| formula | case | method | remark | result |
|---|---|---|---|---|
| α-cristobalite SiO2(101) with 4.9 single silanols per nm² | band of the symmetric N-C stretch of CH3 bonded to N (mixed with the rock of CH3 bonded to N; one mode per cell) at the reacting site after the step O-H* + SiMe2(NMe2)2 → O-SiMe2(NMe2)* + HNMe2, 1.6 nm² cell | r²SCAN+rVV10 | not checked against measurements; the product may have lower forms | infrared intensity (per cell, field normal to the surface) 7.6 km/mol |
| Si(111) with each topmost Si atom capped by a single H | band of the N-C stretch of CH3 bonded to N (mixed with the C-C stretch of CH3 bonded to C; 3 modes per cell) at the reacting site after the step Si-H* + Hf(NEtMe)4 → Si-Hf(NEtMe)3* + HNEtMe, 1.2 nm² surface cell | PBEsol | not checked against measurements; the product may have lower forms; rough, from few k-points | infrared intensity (per cell, summed over both in-plane directions) 190 km/mol |